Calculated properties

We ran LDA on the (10-10) face of wurtzite indium arsenide [P6_3mc] (11.3 Å thick) (remark: doubtful: it includes the strain energy of another functional's geometry) and found that its surface energy per unit area is 0.54 J/m². In the lab, InAs (F-43m) shows a surface energy of 0.43 J/m² (single crystal, (110) face, indentation). When the (11-20) surface of hcp Ag [P63/mmc] (5.9 Å film) is calculated with PBE (remark: doubtful), the average DOS within approximately ±0.2 eV of the Fermi level is 0.438 states/eV per atom. When In_Ge (next to 3 S) in SnGeSSe [Pm] (substitution level 1/8) is calculated with PET-MAD-S 1.6 (machine-learned potential) (remark: doubtful: it includes the strain energy of another functional's geometry), the substitution energy E_sub is -0.52 eV. We ran LDA on the (11-20) face of ScTaC2 [R-3m] (6.3 Å thick) (remark: doubtful: it includes the strain energy of another functional's geometry) and found that its surface energy per unit area is 3.44 J/m².